Within r2SCAN with independent particles and HSE06's gap, where absorption reaches 1 per μm, ZnAl3ZrN5 (R3m) (gap: HSE06, wavelength: 589, thickness: 500) (remark: by direct transitions alone, 0.74 eV above the indirect gap) is found to have a photon energy at which the absorption coefficient reaches 1 μm⁻¹ of 3.86 eV. Within r2SCAN with independent particles and HSE06's gap, where absorption reaches 1 per μm, B2MoO6 (C2) (gap: HSE06, wavelength: 589, thickness: 500) is found to have a photon energy at which the absorption coefficient reaches 1 μm⁻¹ of 5.96 eV. Within r2SCAN with independent particles and G0W0's gap, where absorption reaches 1 per μm, delafossite AgO2Sc (gap: G0W0, wavelength: 193, thickness: 500) (remark: by direct transitions alone, 0.61 eV above the indirect gap) is found to have a photon energy at which the absorption coefficient reaches 1 μm⁻¹ of 4.35 eV. Within r2SCAN+rVV10 with independent particles and HSE06's gap, where absorption reaches 1 per μm, BaNa2S4 (I4/mcm) (remark: by direct transitions alone, 0.53 eV above the indirect gap) is found to have a photon energy at which the absorption coefficient reaches 1 μm⁻¹ of 3.04 eV. MnO4Pd (P2/c) (gap: HSE06, wavelength: 193, thickness: 500) was studied in r2SCAN+U with independent particles and HSE06's gap, where absorption reaches 1 per μm (remark: by direct transitions alone, 0.18 eV above the indirect gap), where its photon energy at which the absorption coefficient reaches 1 μm⁻¹ equals 1.95 eV. Within r2SCAN+U with independent particles and r2SCAN+U's gap, where absorption reaches 1 per μm, MgBeTi2V2O8 (Cmc21) is found to have a photon energy at which the absorption coefficient reaches 1 μm⁻¹ of 1.01 eV. Within r2SCAN+U with independent particles and r2SCAN+U's gap, where absorption reaches 1 per μm, copper(I) vanadate (I-42m) (remark: by direct transitions alone, 0.64 eV above the indirect gap) is found to have a photon energy at which the absorption coefficient reaches 1 μm⁻¹ of 1.05 eV. Mn3TaO8 (Cmmm) (gap: HSE06, wavelength: 193, thickness: 500) was studied in r2SCAN with independent particles and HSE06's gap, where absorption reaches 1 per μm (remark: by direct transitions alone, 0.05 eV above the indirect gap), where its photon energy at which the absorption coefficient reaches 1 μm⁻¹ equals 1.87 eV. Within r2SCAN with independent particles and HSE06's gap, where absorption reaches 1 per μm, YZr3Rh3PtSb4 (R3m) (remark: 0.52 eV above the gap) is found to have a photon energy at which the absorption coefficient reaches 1 μm⁻¹ of 1.95 eV. Within r2SCAN+rVV10 with independent particles and HSE06's gap, where absorption reaches 1 per μm, Cs2TlAs3P4 (Cc) (gap: HSE06, wavelength: 589, thickness: 500) is found to have a photon energy at which the absorption coefficient reaches 1 μm⁻¹ of 2.12 eV. CaDy16HfS19Se8 (Cm) (gap: G0W0, wavelength: 589, thickness: 500) was studied in r2SCAN with independent particles and G0W0's gap, where absorption reaches 1 per μm (remark: by direct transitions alone, 0.93 eV above the indirect gap), where its photon energy at which the absorption coefficient reaches 1 μm⁻¹ equals 2.52 eV. cubic boron antimonide was studied in an independent-particle absorption spectrum (r2SCAN, shifted to G0W0's gap) (remark: by direct transitions alone, 2.15 eV above the indirect gap), where its photon energy at which the absorption coefficient reaches 1 μm⁻¹ equals 3.45 eV. Within r2SCAN+U with independent particles and HSE06's gap, where absorption reaches 1 per μm, GeNi3O6 (R3) (gap: HSE06, wavelength: 589, thickness: 500) (remark: by direct transitions alone, 0.07 eV above the indirect gap) is found to have a photon energy at which the absorption coefficient reaches 1 μm⁻¹ of 2.21 eV. Ca2Hf5O12 (C2) was studied in r2SCAN with independent particles and HSE06's gap, where absorption reaches 1 per μm, where its photon energy at which the absorption coefficient reaches 1 μm⁻¹ equals 5.32 eV. Ca2FeO6Os (Pna2_1) was studied in r2SCAN+U with independent particles and r2SCAN+U's gap, where absorption reaches 1 per μm (remark: by direct transitions alone, 0.04 eV above the indirect gap), where its photon energy at which the absorption coefficient reaches 1 μm⁻¹ equals 1.31 eV. Mo6S8Th (R-3) (gap: G0W0, wavelength: 589, thickness: 100) was studied in r2SCAN with independent particles and G0W0's gap, where absorption reaches 1 per μm (remark: by direct transitions alone, 0.21 eV above the indirect gap), where its photon energy at which the absorption coefficient reaches 1 μm⁻¹ equals 1.33 eV. Within r2SCAN+U with independent particles and r2SCAN+U's gap, where absorption reaches 1 per μm, tin tungstate (P2/c) (remark: by direct transitions alone, 0.06 eV above the indirect gap) is found to have a photon energy at which the absorption coefficient reaches 1 μm⁻¹ of 2.59 eV. Within r2SCAN with independent particles and G0W0's gap, where absorption reaches 1 per μm, MgPdO3 (R-3) (gap: G0W0, wavelength: 193, thickness: 500) (remark: by direct transitions alone, 0.08 eV above the indirect gap) is found to have a photon energy at which the absorption coefficient reaches 1 μm⁻¹ of 3.33 eV. Within r2SCAN with independent particles and HSE06's gap, where absorption reaches 1 per μm, KInBr2 (Cmcm) (remark: by direct transitions alone, 0.14 eV above the indirect gap) is found to have a photon energy at which the absorption coefficient reaches 1 μm⁻¹ of 2.07 eV. Within r2SCAN+rVV10 with independent particles and HSE06's gap, where absorption reaches 1 per μm, K3Cu3SeS2 (Cmcm) is found to have a photon energy at which the absorption coefficient reaches 1 μm⁻¹ of 1.64 eV. AgCa2O3 (P-1) (gap: HSE06, wavelength: 589, thickness: 30) was studied in r2SCAN with independent particles and HSE06's gap, where absorption reaches 1 per μm (remark: by direct transitions alone, 0.07 eV above the indirect gap), where its photon energy at which the absorption coefficient reaches 1 μm⁻¹ equals 1.91 eV. Within r2SCAN+U with independent particles and r2SCAN+U's gap, where absorption reaches 1 per μm, titanium(III) oxide (Immm) (gap: own, wavelength: 390, thickness: 30) (remark: 0.52 eV above the gap) is found to have a photon energy at which the absorption coefficient reaches 1 μm⁻¹ of 1.24 eV. SrSn2S3 (Imm2) was studied in r2SCAN+rVV10 with independent particles and HSE06's gap, where absorption reaches 1 per μm, where its photon energy at which the absorption coefficient reaches 1 μm⁻¹ equals 0.73 eV. Ta2O3Cl3 (Amm2) (gap: G0W0, wavelength: 419, thickness: 500) was studied in r2SCAN with independent particles and G0W0's gap, where absorption reaches 1 per μm (remark: by direct transitions alone, 0.69 eV above the indirect gap), where its photon energy at which the absorption coefficient reaches 1 μm⁻¹ equals 2.94 eV. O4SnTi (Pnc2) (gap: HSE06, wavelength: 589, thickness: 500) was studied in r2SCAN with independent particles and HSE06's gap, where absorption reaches 1 per μm, where its photon energy at which the absorption coefficient reaches 1 μm⁻¹ equals 4.81 eV. CaFeO4Sc (P2_1/m) (gap: HSE06, wavelength: 193, thickness: 500) was studied in r2SCAN+U with independent particles and HSE06's gap, where absorption reaches 1 per μm (remark: 0.48 eV above the gap), where its photon energy at which the absorption coefficient reaches 1 μm⁻¹ equals 3.43 eV. Within r2SCAN+rVV10 with independent particles and HSE06's gap, where absorption reaches 1 per μm, K2NiTe2 (Immm) (remark: by direct transitions alone, 1.44 eV above the indirect gap) is found to have a photon energy at which the absorption coefficient reaches 1 μm⁻¹ of 2.72 eV. Within r2SCAN with independent particles and HSE06's gap, where absorption reaches 1 per μm, CdI2-type silicon disulfide (gap: HSE06, wavelength: 589, thickness: 500) (remark: by direct transitions alone, 0.96 eV above the indirect gap) is found to have a photon energy at which the absorption coefficient reaches 1 μm⁻¹ of 3.19 eV. brookite titanium dioxide (gap: HSE06, wavelength: 589, thickness: 500) was studied in r2SCAN with independent particles and HSE06's gap, where absorption reaches 1 per μm, where its photon energy at which the absorption coefficient reaches 1 μm⁻¹ equals 4.09 eV. Al18Ca3CrO48SiY9 (P1) was studied in r2SCAN+U with independent particles and r2SCAN+U's gap, where absorption reaches 1 per μm, where its photon energy at which the absorption coefficient reaches 1 μm⁻¹ equals 0.89 eV. Within r2SCAN with independent particles and HSE06's gap, where absorption reaches 1 per μm, rhombohedral lead scandium niobate (R3) (remark: by direct transitions alone, 0.06 eV above the indirect gap) is found to have a photon energy at which the absorption coefficient reaches 1 μm⁻¹ of 4.10 eV. MoNa3Nb3Te8 (P6_3/mmc) was studied in r2SCAN+rVV10 with independent particles and HSE06's gap, where absorption reaches 1 per μm, where its photon energy at which the absorption coefficient reaches 1 μm⁻¹ equals 1.22 eV.